First-principles data

| crystal | system | method | remark | result |
|---|---|---|---|---|
| amorphous indium gallium zinc oxide with an atomic ratio of In:Ga:Zn = 5:1:6 | O vacancy (charge +1; the missing O was bonded to 1 In and 3 Zn; nearest metals In at 1.6 Å, Zn at 2.0 Å, Zn at 2.2 Å, Zn at 2.6 Å and Zn at 3.0 Å) | HSE06 on r2SCAN geometries | not checked against measurements; a learned potential made the glass; this form is never the stable one in HSE06 | standard deviation of the full EPR spectrum due to In, Ga and H hyperfine splittings 293.3 mT; standard deviation of the full EPR spectrum due to In, Ga and H hyperfine splittings excluding the largest-contributing nucleus 6.4 mT; PR_spin (fraction of cell, ≈160 atoms) 0.048 |
| amorphous In-Ga-O with In:Ga = 1:2 | O vacancy (charge +1) | r2SCAN | not checked against measurements; a learned potential made the glass; such forms are almost never the stable ones; some sites may ionize in a larger cell | standard deviation σ of the entire electron paramagnetic resonance spectrum due to indium, gallium and hydrogen hyperfine splittings, mean of 25 sites 174.5 mT; lowest root-mean-square width of the overall ESR hyperfine envelope from In, Ga and H nuclei among 25 sites 54.8 mT; total In, Ga and H hyperfine broadening of the ESR signal (1σ), highest of 25 sites 638.6 mT; 1σ spread among 25 sites in the standard deviation of the whole electron spin resonance pattern due to indium, gallium and hydrogen hyperfine splittings 146.2 mT |
| a-Ga2O3 | interstitial H (charge 0; as a hydroxyl; nearest metals Ga at 2.1 Å, Ga at 2.4 Å, Ga at 2.6 Å, Ga at 2.9 Å and Ga at 3.4 Å) | LAK on r2SCAN geometries | not checked against measurements; a learned potential made the glass; this form is never the stable one in HSE06 | standard deviation of the full EPR spectrum due to In, Ga and H hyperfine splittings 116.2 mT; standard deviation of the full EPR spectrum due to In, Ga and H hyperfine splittings excluding the largest-contributing nucleus 2.9 mT; PR_spin (fraction of cell, ≈180 atoms) 0.024 |
| amorphous In-Ga-Zn oxide (In:Ga:Zn = 1:1:2) | O vacancy (charge +1; the missing O was bonded to 2 In and 1 Ga; nearest metals In at 2.1 Å, Ga at 2.5 Å, In at 2.6 Å, Zn at 3.1 Å and In at 4.0 Å) | r2SCAN | not checked against measurements; a learned potential made the glass; this form is never the stable one in HSE06 | standard deviation of the full EPR spectrum due to In, Ga and H hyperfine splittings 488.5 mT; standard deviation of the full EPR spectrum due to In, Ga and H hyperfine splittings excluding the largest-contributing nucleus 19.4 mT; PR_spin (fraction of cell, ≈160 atoms) 0.040 |
| amorphous InGaZnO4 of low density (5.24 g/cm³) | O vacancy (charge +1; the missing O was bonded to 1 In, 1 Ga and 1 Zn; nearest metals Ga at 1.7 Å, In at 2.2 Å, Zn at 3.0 Å, Zn at 3.4 Å and Zn at 3.8 Å) | LAK on r2SCAN geometries | not checked against measurements; a learned potential made the glass; this form is never the stable one in HSE06 | standard deviation of the full EPR spectrum due to In, Ga and H hyperfine splittings 83.6 mT; standard deviation of the full EPR spectrum due to In, Ga and H hyperfine splittings excluding the largest-contributing nucleus 44.1 mT; PR_spin (fraction of cell, ≈170 atoms) 0.040 |
| amorphous indium gallium zinc oxide with an atomic ratio of In:Ga:Zn = 1:3:6 | O vacancy (charge +1; the missing O was bonded to 4 Zn; nearest metals Zn at 1.9 Å, Zn at 2.0 Å, Zn at 2.3 Å, Zn at 2.5 Å and Zn at 2.6 Å) | r2SCAN | not checked against measurements; a learned potential made the glass; it may ionize in a larger cell; this form is never the stable one in HSE06 | standard deviation of the full EPR spectrum due to In, Ga and H hyperfine splittings 26.9 mT; standard deviation of the full EPR spectrum due to In, Ga and H hyperfine splittings excluding the largest-contributing nucleus 18.3 mT; PR_spin (fraction of cell, ≈150 atoms) 0.109 |
| amorphous Ga-Zn-O with Ga:Zn = 2:1 | O vacancy (charge +1; the missing O was bonded to 3 Ga; nearest metals Ga at 1.8 Å, Ga at 1.8 Å, Ga at 2.6 Å, Ga at 3.5 Å and Ga at 3.5 Å) | r2SCAN | not checked against measurements; a learned potential made the glass; this form is never the stable one in HSE06 | standard deviation of the full EPR spectrum due to In, Ga and H hyperfine splittings 97.1 mT; standard deviation of the full EPR spectrum due to In, Ga and H hyperfine splittings excluding the largest-contributing nucleus 10.3 mT; PR_spin (fraction of cell, ≈170 atoms) 0.031 |
| amorphous Ga-Zn oxide (Ga:Zn = 5:1) | O vacancy (charge +1; the missing O was bonded to 2 Ga and 2 Zn; nearest metals Ga at 2.0 Å, Ga at 2.1 Å, Zn at 2.5 Å, Zn at 2.7 Å and Ga at 3.1 Å) | HSE06 on r2SCAN geometries | not checked against measurements; a learned potential made the glass; this form is never the stable one in HSE06 | standard deviation of the full EPR spectrum due to In, Ga and H hyperfine splittings 164.6 mT; standard deviation of the full EPR spectrum due to In, Ga and H hyperfine splittings excluding the largest-contributing nucleus 7.9 mT; PR_spin (fraction of cell, ≈170 atoms) 0.025 |